1. Fe$_{6}$SbSc$_{12}$ (Im-3, #204): DFT (r2SCAN) volume 19.8 Å³ per atom
2. Ag$_{2}$Mg$_{3}$Zr (P4/mmm, #123): DFT (r2SCAN) computed band gap 0.00 eV
3. Al$_{3}$Nb$_{12}$W (Pmmm, #47): DFT (r2SCAN) reflectance (450 nm) 58 %, reflectance (550 nm) 62 %, reflectance (633 nm) 63 %, reflectance (650 nm) 64 %
4. Ge$_{2}$Sr$_{5}$ (C2/c, #15): DFT (r2SCAN) elastic constant (C44) 19.4 GPa, elastic constant (C55) 19.1 GPa, elastic constant (C66) 13.6 GPa, elastic constant (C15) 2.2 GPa, elastic constant (C25) -3.2 GPa, elastic constant (C35) 3.9 GPa
5. BaCaCu$_{2}$Ga$_{2}$ (P-3m1, #164): DFT (r2SCAN) electrons per atom (filled shells, Ba 5p) 6.0, band centre from the Fermi level (filled shells, Ba 5p) -13.80 eV, electrons per atom (filled shells, Cu 3d) 9.8, band centre from the Fermi level (filled shells, Cu 3d) -2.90 eV, electrons per atom (filled shells, Ga 4s) 1.6, band centre from the Fermi level (filled shells, Ga 4s) -6.03 eV
6. LaYCr2C3 (Cm): DFT (r2SCAN) bulk modulus 132 GPa
7. BiCr$_{2}$CuO$_{8}$ (I-4m2, #119): r2SCAN+U electron density of states mass 3.1 m_e, effective density of conduction states at 300 K 1.3e+20 per cm³, distance to the next conduction band 0.43 eV, hole mass 14 m_e, hole density of states mass 14 m_e, effective density of valence states at 300 K 1.4e+21 per cm³
8. Au$_{3}$Ba$_{2}$GeSn$_{4}$ (P-4m2, #115): DFT (r2SCAN) quadrupole coupling size (Ge) 50.4 MHz, highest NQR line (Ge) 8.41 MHz
9. BaGeNiSn$_{2}$ (I4mm, #107): DFT (r2SCAN) plasma frequency 3.87 eV, rms Fermi velocity 6.23 ×10⁵ m/s, resistivity times mean free path 21.7 ×10⁻¹⁶ Ω m², lowest plasma frequency 3.50 eV, highest plasma frequency 4.04 eV, resistivity times mean free path along best axis 20.4 ×10⁻¹⁶ Ω m²
10. Cu$_{4}$HoIn (F-43m, #216): DFT (r2SCAN) states at the Fermi level per eV per atom of its element (Ho 5d) 0.083, states at the Fermi level per eV per atom of its element (Cu 3d) 0.015, states at the Fermi level per eV per atom of its element (In 5s) 0.00, states at the Fermi level per eV per atom of its element (In 5p) 0.12
11. Cu$_{3}$F$_{12}$Fr$_{2}$Sn (R-3m, #166): r2SCAN+U magnetisation 0.039 T
12. FeO$_{12}$Ru$_{2}$Sr$_{6}$ (C2/m, #12), 99Ru Mössbauer parameters: DFT (r2SCAN) isomer shift against Ru metal (Ru) -0.10 mm/s, quadrupole coupling (Ru) 0.27 mm/s, field gradient Vzz (Ru) 3.45 ×10²¹ V/m², field gradient's asymmetry (Ru) 0.09